Calculated properties

- TbAs [Fm$\bar{3}$m, No. 225]: r2SCAN crystallographic density D$_{x}$ 7.83 g/cm³, energy relative to competing phases -292 meV/atom, DOS at the Fermi level 0.08 per eV per atom
- Co$_{4}$Be$_{2}$GeSi [P4/mmm, No. 123]: r2SCAN crystallographic density D$_{x}$ 7.54 g/cm³, energy relative to competing phases 14 meV/atom, atomisation energy per atom 4.72 eV atom⁻¹, DOS at the Fermi level 0.28 per eV per atom
- NF3 [I-43d]: HSE06 calculated minimum direct energy gap 9.17 eV
- YTcRu [Cmcm], (112) surface: r2SCAN E$_{vac}$ − E$_{F}$ 3.3 eV
- In$_{2}$TaW$_{3}$O$_{12}$ [Pn$\bar{3}$m, No. 224]: r2SCAN+rVV10 enthalpy of formation -2.1 eV atom⁻¹
- HfB$_{2}$O$_{5}$ [P2$_{1}$/c, No. 14], temperature: 300: r2SCAN max. principal κ$_{L}$ (300 K, BTE, r2SCAN) 15.77 W m⁻¹ K⁻¹, isotopically pure average lattice thermal conductivity at 300 K (r2SCAN, BTE) 13.26 W m⁻¹ K⁻¹, four-phonon scattering rate of heat-carrying phonons normalized to their total rate at 300 K (Boltzmann equation, r2SCAN functional) 2.4 %, phonon mean free path at 50% cumulative lattice thermal conductivity at 300 K (BTE, r2SCAN) 132.0 nm, r2SCAN phonon thermal conductivity in the a direction at 300 K from Boltzmann transport theory 13.99 W m⁻¹ K⁻¹, BTE-calculated b-direction phonon thermal conductivity κ$_{ph}$ at 300 K in r2SCAN 11.84 W m⁻¹ K⁻¹
- Zr5Pt2Au3In3Sn2 [Imm2]: HSEsol net spin moment 0.0 μB per atom
- Be$_{2}$NiO$_{3}$ [P$\bar{4}$m2, No. 115]: Boltzmann equation in r2SCAN wave-like tunneling fraction of the lattice thermal conductivity at 300 K from the Boltzmann transport equation with r2SCAN 0.20 %, ratio of κ$_{L}$ in the most conductive direction to that in the least conductive at 300 K (Boltzmann transport, r²SCAN) 3.31, minimum principal component of κ$_{ph}$(300 K) from the BTE at the r²SCAN level 41.37 W m⁻¹ K⁻¹, mean ratio of phonon line width to phonon frequency at 300 K (DFT-BTE, r2SCAN) 0.23 %, r2SCAN direction-averaged lattice thermal conductivity κ$_{L}$ at 300 K 105.0 W m⁻¹ K⁻¹
- Ba$_{4}$CaCo$_{2}$N$_{4}$ [P2$_{1}$/c, No. 14], temperature: 300: Boltzmann equation in r2SCAN r2SCAN average phonon linewidth-to-frequency ratio at 300 K 4.0 %, proportion of the phonon thermal conductivity due to interband tunnelling at 300 K in r2SCAN 21 %
- CaMnB$_{4}$ [P4/mmm, No. 123]: r2SCAN enthalpy of formation -0.3 eV atom⁻¹
- GaSiAs [P2$_{1}$2$_{1}$2$_{1}$, No. 19]: r2SCANh calculated bandgap energy 1.1 eV
- CaMg$_{4}$HgSi [P4/mmm, No. 123]: r2SCAN, from the optical spectrum Drude plasma frequency 3.99 eV